Computed values

Formula & System & Method & Remark & Net spin on all the In atoms [electrons] & Net spin on all the Mg atoms [electrons] & Net spin on all the P atoms [electrons] \\
\hline
InP (indium(III) phosphide) & vacancy–magnesium defect pair (V_P–Mg_In), +1 charge state, S = 1/2, near-C3v symmetry & DD-PBE0 on HSE06 geometries & this charge is never the stable one & 0.65 & 0.05 & 0.30 \\